Cd₃Hg₂SeTe₄ (No. 160), Cl substitutional on Te (next to 1 Cd and 3 Hg), 1-in-16 replacement by r²SCAN => a-axis length 4.591 Å, lattice constant c 56.17 Å, ⟨d⟩ from the doped site to its 4 NNs 2.964 Å, relative change in volume per atom 0.451 %
ScIn (P4/mmm), Zr substituting for Sc, 1 in 16 by r²SCAN => a-axis length 3.219 Å, lattice constant c 4.289 Å, ⟨d⟩ from the doped site to its 12 NNs 3.156 Å, relative change in volume per atom -0.186 %
PtCoNi₂B₄ (No. 6) by r²SCAN => a-axis length 3.945 Å, b lattice parameter 3.031 Å, lattice constant c 5.760 Å, crystallographic density D_x 9.997 g cm⁻³, ⟨d_NN⟩ 1.963 Å, average bond length from Pt to its 7 closest atoms 2.289 Å
1T-PtSe₂ by r²SCAN+rVV10 => a-axis length 3.730 Å, lattice constant c 5.256 Å [measured: a = 3.724, c = 5.062 Å (trigonal, C6)]